Calculated properties

* AgAuF6 [I41/acd]: r²SCAN+rVV10 density 6.60 g/cm³, energy above competing phases 13 meV/atom, cohesive energy 2.74 eV/atom
* AlCl2LiS [Cc]: r2SCAN density 1.94 g/cm³, cohesive energy 3.85 eV/atom
* Ba3Fe2Mn2O8 [P1]: r2SCAN density 4.89 g/cm³, cohesive energy 5.23 eV/atom
* MnRb2Se2 [Ibam]: PBE density 3.81 g/cm³, energy above competing phases -35 meV/atom, cohesive energy 3.10 eV/atom